HfNb₂TaN₄ (No. 156); DFT-PBEsol; bulk elastic modulus 329 GPa
Au₂InGaO₄ (No. 51); PET-OMat-S (machine-learned potential); bulk elastic modulus 127 GPa